Simulation summary

## P-on-Ge substitutional defect with 4 Ti and 2 Ge neighbours in the amorphous Ti₀.₃₃(Si,Ge)0.67 overlayer on Si₀.₅Ge₀.₅ (contact sample 1, site 7)
r2SCAN results
volume added by the dopant: 3.46 Å³
energy left once the dopant is taken out: -0.00045 eV
volume change left once the dopant is taken out, in size: 0.042 Å³

## S for Si in plane 3 (site 5, with 4 Si as neighbours) at a contact of amorphous Ti0.50Si0.50 on Si, wide sample 7
r2SCAN results
volume added by the dopant: 4.53 Å³
energy left once the dopant is taken out: 0.0029 eV
volume change left once the dopant is taken out, in size: 0.079 Å³

## As dopant occupying Si site 4 in plane 1 of an amorphous Ti₀.₅₀Si₀.₅₀ contact to Si (4 Ti and 3 Si nearest neighbors, sample 1)
r2SCAN results
volume added by the dopant: 3.94 Å³
energy left once the dopant is taken out: 0.00020 eV
volume change left once the dopant is taken out, in size: 0.17 Å³

## wide sample 8 of an amorphous Ti₀.₅₀Si₀.₅₀ contact on Si with B at interstitial site 1 of the film (neighbours: 2 Ti, 4 Si)
r2SCAN results
volume added by the dopant: 4.91 Å³
energy left once the dopant is taken out: 0.0023 eV
volume change left once the dopant is taken out, in size: 0.0091 Å³

## C for Si in plane 2 (site 1, with 2 Ge and 2 Si as neighbours) at a contact of amorphous Ti0.50(Si,Ge)0.50 on Si0.5Ge0.5, sample 17
r2SCAN results
volume added by the dopant: -18.4 Å³
energy left once the dopant is taken out: 0.00075 eV
volume change left once the dopant is taken out, in size: 0.43 Å³

## S_Ge at the a-Ti₀.₅₀(Si,Ge)0.50/Si₀.₅Ge₀.₅ contact (plane 4, site 6, 1 Ge + 3 Si neighbours, wide sample 3)
r2SCAN results
volume added by the dopant: -0.346 Å³
energy left once the dopant is taken out: 0.00034 eV
volume change left once the dopant is taken out, in size: 0.26 Å³